- BaMo3Se3 (P63/m): DFT-r2SCAN shear modulus 33 GPa, Young's modulus of elasticity 83 GPa
- Fe3Ni3Si2 (R3m): DFT-r2SCAN shear modulus 63 GPa, Young's modulus of elasticity 173 GPa
- Na4OI2 (I4/mmm): DFT-PBE shear modulus 11.9 GPa, Young's modulus of elasticity 30 GPa
- Zr5Bi3 (C2/c): DFT-PBE shear modulus 23 GPa, Young's modulus of elasticity 64 GPa
- Cu3Al (I4/mmm): DFT-r2SCAN shear modulus 41 GPa, Young's modulus of elasticity 113 GPa; vs measured: Cu3Al (bcc, Im-3m): Young's modulus = 81.4 GPa (polycrystal, 873 K)
- Cd3Si13P12Cl10 (P31m): r²SCAN+rVV10 shear modulus 15 GPa, Young's modulus of elasticity 39 GPa
- CeRh3B2 (P6/mmm): DFT-r2SCAN shear modulus 106 GPa, Young's modulus of elasticity 275 GPa
- W4Ga (R-3m): DFT-r2SCAN shear modulus 118 GPa, Young's modulus of elasticity 308 GPa
- NiWN2 (P63/mmc): DFT-r2SCAN shear modulus 160.4 GPa, Young's modulus of elasticity 408 GPa
- CaPdPb (P-62m): DFT-r2SCAN shear modulus 24 GPa, Young's modulus of elasticity 65 GPa
- TaIrSi (F-43m): r²SCAN+rVV10 shear modulus 96 GPa, Young's modulus of elasticity 252 GPa
- Ti6SnBi (Pm-3), no spin: DFT-PBE shear modulus 16 GPa, Young's modulus of elasticity 46 GPa
- NbO2F (P3121): DFT-r2SCAN shear modulus 69 GPa, Young's modulus of elasticity 172 GPa
- K35F37 (P-1): r²SCAN+rVV10 shear modulus 17 GPa, Young's modulus of elasticity 43 GPa
- V2CrB2 (P4/mbm): DFT-r2SCAN shear modulus 231 GPa, Young's modulus of elasticity 536 GPa
- AgZnVO4 (Pc): DFT-r2SCAN shear modulus 14 GPa, Young's modulus of elasticity 39 GPa